First-principles data

| Compound | Symmetry | Case | Functional | Remark | Result |
|---|---|---|---|---|---|
| TaGeSi | I4mm | - | PBE | - | density of states within about 0.2 eV of the Fermi level 0.284 states/eV per atom; mean Fermi velocity 7.648 10⁵ m/s |
| Ni2In-type Co<sub>2</sub>Ge | - | at 5 GPa | r2SCAN | - | change in volume -2.073 % |
| K2CoNiF6 | P4/mmm | - | WC | doubtful: a missing or small moment may come from starting with too little spin, or none | formation energy -2.14 eV per atom |
| Ni<sub>2</sub>CoSi<sub>6</sub> | I4/mmm | - | revPBE | - | volume 13.4 Å³ per atom |